Computed values

Cd3HgTl4Cl4 (space group I-42m) was studied in vdW-DF3-opt1, where its density of states within about 0.4 eV of the Fermi level equals 0.097 states/eV per atom.
Within MACE-MPA-0 (machine-learned potential), Sc3RuAl3Sn2 (space group P-62m) (remark: without LO-TO splitting) is found to have a highest zone-center phonon of 336 cm⁻¹.
Within r2SCAN, AlGa2AsO7 (space group Cm) is found to have an electron effective mass of 0.35 electron masses.
ScAgCuCd (space group F-43m) (same cell size and shape as ScAgCuIn) was studied in LDA (VWN), where its density of states within about 0.2 eV of the Fermi level equals 0.652 states/eV per atom and its mean Fermi velocity equals 4.964 10⁵ m/s.
Within HSE06, KLi2F3 (space group Immm) (+1.6% (010) biaxial strain) is found to have a lattice constant a of 3.529 Å, a lattice constant b of 3.993 Å, a lattice constant c of 10.08 Å, a density of 2.572 g/cm³, a mean distance to the nearest neighbour of 2.062 Å and a shortest distance from K to its first shell of neighbours of 2.665 Å.
Within PET-OMat-S (machine-learned potential), Ga2SSe2 (space group Imm2) is found to have a bulk modulus of 25 GPa.
Within r2SCAN, OsRuSb4 (space group P2/m) (remark: doubtful: the gap is so narrow that the bands may be inverted) is found to have a hole mass (harmonic mean over directions) of 0.366 m_e.
InAl2GaP2Bi2 (space group Amm2) was studied in PET-OMat-S (machine-learned potential), where its volume equals 28.0 Å³ per atom.